## Sn7Sb (I-42m), lattice parameters set to Sn7Ge values
SCAN+rVV10 results
electronic density of states near the Fermi level (within about 0.2 eV): 0.461 states/eV per atom

## CdNi (R-3m)
MS0 results
electronic density of states near the Fermi level (within about 0.2 eV): 0.859 states/eV per atom

## Ti4RuAlC2 (P-6m2)
r2SCAN results
electronic density of states near the Fermi level (within about 0.2 eV): 0.641 states/eV per atom

## AlAuZr (P6_3mc)
r2SCAN results
electronic density of states near the Fermi level (within about 0.2 eV): 0.265 states/eV per atom
free-carrier plasma energy averaged over all directions: 1.953 eV
intraband plasma energy for polarisation parallel to the basal plane: 2.133 eV
ħω_p,c: 1.530 eV
⟨ρλ⟩ (orientational average): 43.83 10⁻¹⁶ Ω m²
in-plane ρ0 × λ (⊥ c): 41.92 10⁻¹⁶ Ω m²

## CuHf2C (P6_3/mmc)
PBEsol results
electronic density of states near the Fermi level (within about 0.2 eV): 0.692 states/eV per atom
G_Hill: 49.60 GPa
VRH Young's modulus: 134.3 GPa
elastic stiffness c11: 271.7 GPa
elastic stiffness c12: 99.80 GPa
elastic stiffness c13: 109.9 GPa

## Ti6N (P-31m)
HSE12s results
electronic density of states near the Fermi level (within about 0.2 eV): 0.476 states/eV per atom

## Si4Ge3Sn (P3m1)
TM results
electronic density of states near the Fermi level (within about 0.2 eV): 0.096 states/eV per atom

## Al3Rh2Mn (P4/mmm), +1.5% (001) biaxial strain, out-of-plane dimension fixed
PBEsol results
electronic density of states near the Fermi level (within about 0.2 eV): 0.495 states/eV per atom
spin polarisation of the electronic states near the Fermi level: -61.82 %
maximum spin magnetic moment on a single atom: 1.791 μB
strain-induced change in total energy: 8.022 meV/atom
average of the two in-plane principal stresses (tension taken as positive): 6.319 GPa

## Cu4Ti3Si2 (P-62m)
HSE06 results
electronic density of states near the Fermi level (within about 0.2 eV): 0.333 states/eV per atom

## MnPtNi2 (P4/mmm)
HSE06 results
electronic density of states near the Fermi level (within about 0.2 eV): 0.330 states/eV per atom
spin polarisation of the electronic states near the Fermi level: -39.40 %
G_Hill: 62.53 GPa
VRH Young's modulus: 164.6 GPa
elastic stiffness c11: 207.2 GPa
elastic stiffness c12: 158.6 GPa

## Sn4NiMn3Lu2 (C222), lattice parameters set to Lu2Mn3NiGe4 values
HSE06 results
electronic density of states near the Fermi level (within about 0.2 eV): 0.362 states/eV per atom
spin polarisation of the electronic states near the Fermi level: -42.04 %
maximum spin magnetic moment on a single atom: 3.976 μB

## CoLaBN (P4/nmm)
HSE06 results
electronic density of states near the Fermi level (within about 0.2 eV): 0.098 states/eV per atom
G_Hill: 83.29 GPa
VRH Young's modulus: 215.5 GPa
elastic stiffness c11: 270.6 GPa
elastic stiffness c12: 117.7 GPa
elastic stiffness c13: 118.5 GPa

## Ga3InBa2 (Cm)
BEEF-vdW results
electronic density of states near the Fermi level (within about 0.2 eV): 0.175 states/eV per atom

## Pt2MgSi (I4/mmm), lattice parameters set to MgPt2Ga values
HSE06 results
electronic density of states near the Fermi level (within about 0.2 eV): 0.591 states/eV per atom
⟨vF⟩: 4.757 10⁵ m/s

## Heusler GaMnCo2 (Fm-3m), (111) in-plane biaxial strain of -2%
HSE06 results
electronic density of states near the Fermi level (within about 0.2 eV): 0.333 states/eV per atom
spin polarisation of the electronic states near the Fermi level: -26.14 %
maximum spin magnetic moment on a single atom: 3.931 μB
experimental value: unstrained GaMnCo2 (L21, Fm-3m): ordered moment 3 μB (for Mn)

## Heusler ZrNi2Ga (Fm-3m)
MS-PBEl results
electronic density of states near the Fermi level (within about 0.2 eV): 0.772 states/eV per atom
⟨vF⟩: 3.365 10⁵ m/s

## NbRuIrCo (Pmmm), -0.8% biaxial strain in the (001) plane
rMS-RPBEl results
electronic density of states near the Fermi level (within about 0.2 eV): 0.769 states/eV per atom
⟨vF⟩: 4.198 10⁵ m/s
strain-induced change in total energy: 2.934 meV/atom
average of the two in-plane principal stresses (tension taken as positive): -4.071 GPa

## In2NiPd (P4/mmm)
r2SCAN results
electronic density of states near the Fermi level (within about 0.2 eV): 0.357 states/eV per atom
⟨vF⟩: 8.637 10⁵ m/s
free-carrier plasma energy averaged over all directions: 7.188 eV
intraband plasma energy for polarisation parallel to the basal plane: 7.299 eV
ħω_p,c: 6.962 eV
⟨ρλ⟩ (orientational average): 8.945 10⁻¹⁶ Ω m²

## MoTa7 (Cmmm), -2.4% (010) biaxial strain, out-of-plane dimension fixed
optPBE-vdW results
electronic density of states near the Fermi level (within about 0.2 eV): 1.150 states/eV per atom
strain-induced change in total energy: 30.38 meV/atom
average of the two in-plane principal stresses (tension taken as positive): -11.88 GPa

## Pd5CuTi2 (I4/mmm), (001) in-plane biaxial strain of -3.6%
LDA results
electronic density of states near the Fermi level (within about 0.2 eV): 1.239 states/eV per atom
spin polarisation of the electronic states near the Fermi level: 21.57 %
maximum spin magnetic moment on a single atom: 0.223 μB

## RhPd5 (P4/mmm), -1% biaxial strain in the (100) plane
r2SCAN+D3(BJ)-ATM results
electronic density of states near the Fermi level (within about 0.2 eV): 1.880 states/eV per atom
strain-induced change in total energy: 2.593 meV/atom
average of the two in-plane principal stresses (tension taken as positive): -2.821 GPa

## V2GeN (P6_3/mmc)
MS-PBEl results
electronic density of states near the Fermi level (within about 0.2 eV): 0.826 states/eV per atom

## PbHgCu2Se4 (I-42m)
r2SCAN results
electronic density of states near the Fermi level (within about 0.2 eV): 0.258 states/eV per atom

## Rh5W3 (Amm2), pressurized to 1.5 GPa
v2-sregTM results
electronic density of states near the Fermi level (within about 0.2 eV): 0.796 states/eV per atom

## PdSrBaSi (R3m)
optB86b-vdW results
electronic density of states near the Fermi level (within about 0.2 eV): 0.687 states/eV per atom

## GaCuMg (I4mm)
LDA results
electronic density of states near the Fermi level (within about 0.2 eV): 0.291 states/eV per atom
⟨vF⟩: 10.39 10⁵ m/s

## Sn5Ge2Si3 (R3m)
OFR2 results
electronic density of states near the Fermi level (within about 0.2 eV): 0.143 states/eV per atom

## Pd3Co (I4/mmm)
optB86b-vdW results
electronic density of states near the Fermi level (within about 0.2 eV): 1.161 states/eV per atom
⟨vF⟩: 2.880 10⁵ m/s
spin polarisation of the electronic states near the Fermi level: -61.99 %
maximum spin magnetic moment on a single atom: 2.048 μB
experimental value: Pd3Co (phase not stated): ordered moment 2 μB (for Co, neutron diffraction)

## IrCaP (P-6m2)
MS2 results
electronic density of states near the Fermi level (within about 0.2 eV): 0.651 states/eV per atom
⟨vF⟩: 5.216 10⁵ m/s

## W2VSi2 (P4/mbm)
vdW-DF-cx results
electronic density of states near the Fermi level (within about 0.2 eV): 0.796 states/eV per atom

## Sn2SiGe3 (P3m1)
HSE06 results
electronic density of states near the Fermi level (within about 0.2 eV): 0.021 states/eV per atom

## ZrCo2Ge2 (I4/mmm), +1.6% (110) biaxial strain, out-of-plane dimension fixed
r2SCAN-L results
electronic density of states near the Fermi level (within about 0.2 eV): 0.636 states/eV per atom